{"compound": "Ni3Co3Ta2", "space_group": "Pmmm, No. 47", "method": "r2SCAN meta-GGA", "G [GPa]": 127, "modulus of elasticity [GPa]": 326, "Poisson's coefficient ν": 0.28, "calculated density [g/cm3]": 12.5, "bulk modulus B [GPa]": 251, "A^U": 0.41}
{"compound": "ordered YSe0.8S0.2", "space_group": "I4/mmm, No. 139", "method": "r2SCAN meta-GGA", "CIELAB lightness L*": 82, "a* value": -1, "CIELAB b* (+ yellow, − blue)": 40, "CIELAB chroma C*": 40}
{"compound": "CdPd2Zr", "space_group": "Fm-3m, No. 225", "method": "r2SCAN meta-GGA", "real part of the relative permittivity at 633 nm": 3.5, "Im(ε) at 633 nm": 8.6}
{"compound": "CaOBr2", "space_group": "Cm", "method": "r2SCAN meta-GGA", "E above hull [meV atom⁻¹]": 37, "cohesion energy [eV per atom]": 3.60, "calculated density [g/cm3]": 3.71}
{"compound": "Zn2Ag3Y", "space_group": "P6_3/mmc, No. 194", "method": "r2SCAN meta-GGA", "reflectivity for light of wavelength 450 nm [%]": 56, "reflectivity for light of wavelength 550 nm [%]": 70, "reflectivity for light of wavelength 633 nm [%]": 76, "reflectivity for light of wavelength 650 nm [%]": 77}
{"compound": "MnAg4Au3", "space_group": "C2/m", "method": "r2SCAN meta-GGA", "3d orbital population per Mn atom (occupied states)": 5.4, "manganese 3d band centre (filled states only, Fermi level at zero) [eV]": -3.77, "4d orbital population per Ag atom (occupied states)": 9.9, "silver 4d band centre (filled states only, Fermi level at zero) [eV]": -4.83, "5d orbital population per Au atom (occupied states)": 9.8, "gold 5d band centre (filled states only, Fermi level at zero) [eV]": -4.46}
{"compound": "InYLa", "space_group": "P6_3/mmc, No. 194", "method": "r2SCAN meta-GGA", "abs. cross section per particle volume (small sphere in water, 400–700 nm) [μm²/μm³]": 19, "abs. cross section per particle volume (small sphere in water, 700–1350 nm) [μm²/μm³]": 6.2}
{"compound": "iridium(VI) oxide (IrO3)", "space_group": "P6_322, No. 182", "method": "r2SCAN meta-GGA", "E_f [eV per atom]": -0.6}
{"compound": "Mg16Al13", "space_group": "R3m", "method": "r2SCAN meta-GGA", "E_f [eV per atom]": 0.0}
{"compound": "BaPt2Al", "space_group": "Pmmn", "method": "r2SCAN meta-GGA", "ε″ (interband, 3 eV)": 10, "ε″ (interband, 5 eV)": 4.1}
{"compound": "Ga4V3Hf2", "space_group": "P2_1/c, No. 14", "method": "r2SCAN meta-GGA", "DOS at the Fermi level [per eV per atom]": 0.30}
{"compound": "RhNiCo2", "space_group": "I-4m2, No. 119", "method": "r2SCAN meta-GGA", "mean Bader charge on cobalt atoms [e]": 0.25, "mean Bader charge on nickel atoms [e]": -0.03, "mean Bader charge on rhodium atoms [e]": -0.47}
{"compound": "Zn7AgSr2", "space_group": "P-4m2, No. 115", "method": "r2SCAN meta-GGA", "Sr 4d contribution to N(EF) in states per eV per Sr atom": 0.95, "Ag 4d contribution to N(EF) in states per eV per Ag atom": 0.038, "Zn 3d contribution to N(EF) in states per eV per Zn atom": 0.007}
{"compound": "MgAgLaTe3", "space_group": "P2_1/m, No. 11", "method": "r2SCAN + SOC", "energy separation of the spin-split valence bands [meV]": 0.00, "VB spin-splitting coefficient α [eV Å]": 0.00, "conduction-band spin splitting Δc [meV]": 0.00, "CB spin-splitting coefficient α [eV Å]": 0.00}
{"compound": "AuPt2CaO6", "space_group": "Cmmm, No. 65", "method": "r2SCAN meta-GGA", "average Bader volume of Ca [Å3]": 11.3, "average Bader volume of Pt [Å3]": 13.9, "average Bader volume of Au [Å3]": 17.9, "average Bader volume of O [Å3]": 11.0}
{"compound": "MoNb3Ta", "space_group": "P-1, No. 2", "method": "r2SCAN meta-GGA", "reflectivity for light of wavelength 450 nm [%]": 56, "reflectivity for light of wavelength 550 nm [%]": 55, "reflectivity for light of wavelength 633 nm [%]": 58, "reflectivity for light of wavelength 650 nm [%]": 58}
{"compound": "TaCuS2", "space_group": "P6_3/mmc, No. 194", "method": "r2SCAN meta-GGA", "N(EF) including spin-orbit coupling [per eV per atom]": 0.05, "atomization energy per atom with SOC [eV per atom]": 5.18}
{"compound": "Bi(SH)S", "space_group": "Pnma", "method": "r2SCAN+rVV10", "E_f [eV per atom]": -0.4}
{"compound": "Zn3BaF9", "space_group": "P6/mmm, No. 191", "method": "r2SCAN meta-GGA", "ε″ (interband, 3 eV)": 0.28, "ε″ (interband, 5 eV)": 0.03}
{"compound": "Ir3TiHf2", "space_group": "Immm, No. 71", "method": "r2SCAN meta-GGA", "ε″ (interband, 0.5 eV)": 29, "ε″ (interband, 0.75 eV)": 37, "ε″ (interband, 1 eV)": 29, "ε″ (interband, 1.25 eV)": 27, "ε″ (interband, 1.5 eV)": 23, "ε″ (interband, 2 eV)": 21}
{"compound": "Ga2La6N", "space_group": "C2/m, No. 12", "method": "r2SCAN meta-GGA", "abs. cross section per particle volume (small sphere in water, 400–700 nm) [μm²/μm³]": 20, "abs. cross section per particle volume (small sphere in water, 700–1350 nm) [μm²/μm³]": 5.2}
{"compound": "UPdSi", "space_group": "Pnma", "method": "r2SCAN meta-GGA", "magnetization M [μB per atom]": 0.0}
{"compound": "NaK2H3", "space_group": "P-3m1, No. 164", "method": "r2SCAN + SOC", "energy separation of the spin-split valence bands [meV]": 0.00, "VB spin-splitting coefficient α [eV Å]": 0.00, "conduction-band spin splitting Δc [meV]": 0.00, "CB spin-splitting coefficient α [eV Å]": 0.00}
{"compound": "C16H16F3NO4", "space_group": "P-1, No. 2", "method": "r2SCAN+rVV10", "electron effective mass at 2° from the a axis [m_0]": 4.6, "electron effective mass m* along a direction tilted 20° from the reciprocal axis b* [m_0]": 14, "electron mass 16° off the [01−1] direction [m_0]": 28}